## N on O's site near the interface of amorphous HfO2 on amorphous InGa3Zn2O8, 0.1 Å into the amorphous InGa3Zn2O8 from interface 1, at a site bonded to 2 Hf + 1 In
r2SCAN meta-GGA results
remark: one site in one model; a metastable level in HSE06; the glass itself may hold the carrier; includes a wider rearrangement of the stack; not converged with the cell's size; the same calculation in HSE06 missed its lab check
ε(0/-1) − E_VBM, a-InGa₃Zn₂O₈: 1.30 eV